Computed values

r²SCAN run on rhombohedral Fe2Co4GaSi in #166 finished: ρλ figure of merit along the worst transport axis = 17.7 ×10⁻¹⁶ Ω m², transport spin polarisation = 100 %